First-principles data

We ran HISS on a Si dangling bond (backed by three N) with added Cl near the interface of SiO2 on Si3N4 (6.8 Å into the a-Si₃N₄ from interface 1) (remark: one site in one model; a metastable level in HSE06; a lower structure may be missing; the passivant doesn't stay bonded at the defect; the defect moves or rebonds away from this site; the same calculation in HSE06 missed its lab check) and found that its transition level above valence band of amorphous Si3N4 (+2/+1) is 1.42 eV.